## BaCO₃(001) surface (Pnma, no. 62), 8.9 Å thick film
DFT-LDA results
surface energy: 0.65 J/m²

## Fe₃Sn(0001) surface (P6₃/mmc, no. 194), 6.4 Å thick film
SevenNet-0 (machine-learned potential) results
surface energy: 1.39 J/m²